DFT (r2SCAN) predicts that Hf6RuSb2 (space group P-62m) has a net magnetic moment μ of 0.00 Bohr magnetons per atom. DFT (r2SCAN) predicts that Al2GeS (space group #122) has a net magnetic moment μ of 0.00 Bohr magnetons per atom. DFT (r2SCAN) gives intermetallic TiMn6Al5 (space group #71) a net magnetic moment μ of 0.92 Bohr magnetons per atom. DFT (r2SCAN) predicts that Tl3PaF8 (space group Pm-3m) has a net magnetic moment μ of 0.00 Bohr magnetons per atom. rev-vdW-DF2 predicts that strontium bismuth selenide (SrBi2Se4) (space group #166) has a net magnetic moment μ of 0.00 Bohr magnetons per atom. hybrid DFT (HSE06) gives Cd3Te2Se (space group #9) a net magnetic moment μ of 0.00 Bohr magnetons per atom. r²SCAN+U+rVV10 predicts that calcium copper fluoride (CaCuF4) (space group #140) has a net magnetic moment μ of 0.00 Bohr magnetons per atom. r²SCAN+rVV10 gives AgBiP2S6 (space group #2) a net magnetic moment μ of 0.00 Bohr magnetons per atom. DFT (r2SCAN) gives TiPN3 (space group C2/c) a net magnetic moment μ of 0.00 Bohr magnetons per atom. DFT (r2SCAN) predicts that rubidium lithium cadmium oxide (RbLiCdO2) (space group #12) has a net magnetic moment μ of 0.00 Bohr magnetons per atom. r²SCAN+U+rVV10 predicts that titanium tin oxide (Ti3SnO8) (space group #3) has a net magnetic moment μ of 0.00 Bohr magnetons per atom. DFT (r2SCAN) predicts that ErPdGa2 (space group Cmcm) (remark: 4f moments left out) has a net magnetic moment μ of 0.00 Bohr magnetons per atom. HSE06+D3 predicts that C13H7NF4 (space group #2) has a net magnetic moment μ of 0.00 Bohr magnetons per atom. DFT (r2SCAN) predicts that intermetallic MoZn3 (space group #221) has a net magnetic moment μ of 0.00 Bohr magnetons per atom. DFT (r2SCAN) predicts that CaMgGeO4 (space group Pnma) has a net magnetic moment μ of 0.00 Bohr magnetons per atom. r²SCAN+rVV10 gives K2TeS4 (space group #1) a net magnetic moment μ of 0.00 Bohr magnetons per atom. DFT (r2SCAN) gives NaP4N7 (space group #15) a net magnetic moment μ of 0.00 Bohr magnetons per atom. DFT (r2SCAN) gives MnIr3 (space group Pm-3m) a net magnetic moment μ of 0.00 Bohr magnetons per atom. DFT (r2SCAN) gives wurtzite-derived Zn3MoN4 a net magnetic moment μ of 0.00 Bohr magnetons per atom. DFT (r2SCAN) gives cobalt silicide (Co2Si3) (space group #54) a net magnetic moment μ of 0.00 Bohr magnetons per atom. hybrid DFT (HSE06) predicts that bismuth vanadium oxide (Bi24V2O41) (space group #16) has a net magnetic moment μ of 0.00 Bohr magnetons per atom. DFT (r2SCAN) predicts that BaB6 (space group Pm-3m) has a net magnetic moment μ of 0.00 Bohr magnetons per atom. DFT (r2SCAN) gives lanthanum silver niobium oxide (LaAgNb2O7) (space group #123) a net magnetic moment μ of 0.00 Bohr magnetons per atom. DFT (r2SCAN) gives strontium silver antimonide (SrAg4Sb2) (space group #166) a net magnetic moment μ of 0.00 Bohr magnetons per atom. DFT (r2SCAN) gives magnesium platinum silicide (MgPt2Si2) (space group #12) a net magnetic moment μ of 0.00 Bohr magnetons per atom. DFT (r2SCAN) gives zirconium titanium nitride (Zr2TiN) (space group #71) a net magnetic moment μ of 0.00 Bohr magnetons per atom. DFT (r2SCAN) gives niobium chromium carbide (Nb2Cr2C3) (space group #12) a net magnetic moment μ of 0.00 Bohr magnetons per atom. DFT (r2SCAN) gives rock-salt sodium fluoride (space group #225) a net magnetic moment μ of 0.00 Bohr magnetons per atom. DFT (r2SCAN) gives paraelectric LN a net magnetic moment μ of 0.00 Bohr magnetons per atom. hybrid DFT (HSE06) predicts that CsTaB2O6 (space group #31) has a net magnetic moment μ of 0.00 Bohr magnetons per atom. DFT (LDA) gives sodium palladium hydride (NaPd3H2) (space group #65) a net magnetic moment μ of 0.00 Bohr magnetons per atom. r²SCAN+rVV10 gives SiTeS (space group #2) a net magnetic moment μ of 0.00 Bohr magnetons per atom.